Computed values

compound & system & method & remark & area-normalized net Bader charge of the bottom RhAl slab [e/nm²] & total Bader net charge of the TiN divided by cross-sectional area [e/nm²] & net areal Bader charge of the upper RhAl layer [e/nm²] \\
\hline
CsCl-type RhAl(110) / NaCl-type TiN(111) (7 atomic planes, N-terminated) / CsCl-type RhAl(110) junction & layers given from bottom to top, coincidence supercell of 6:10:6 surface cells, strain ≤ 1.7%, close-packed directions rotated by 19° then 19° from one crystal to the next & DFT (r2SCAN) & an idealized interface & 8.1 & -16.2 & 8.1 \\